crystal	symmetry	method	result
Pb6Te5I2	C2/m	r2SCAN+rVV10	theoretical density 7.45 g/cm³; energy above the convex hull of competing phases 15 meV atom⁻¹; energy of cohesion 3.15 eV/atom
K2MnCl5	Pnma	r2SCAN+U	calculated electronic band gap 1.06 eV